DFT results

1. rhombohedral CuZnSTe(11-20) in R3m, #160, 7.6-Å-thick slab: r2SCAN+rVV10 (remark: doubtful: it includes the strain energy of another functional's geometry) surface energy 0.57 J/m²
2. cubic cesium potassium tin chloride CsKSnCl6(110) in F-43m, #216, 7.4-Å-thick slab: GGA-PBE surface energy 0.06 J/m²
3. orthorhombic cobalt nickel boride CoNiB2(010) in Amm2, #38, 8.6-Å-thick slab: GGA-PBE (remark: doubtful: it includes the strain energy of another functional's geometry) surface energy 2.92 J/m²
4. hexagonal hafnium molybdenum nitride HfMoN2(11-20) in P-6m2, #187, 9.0-Å-thick slab: PET-OMat-S (machine-learned potential) surface energy 1.37 J/m²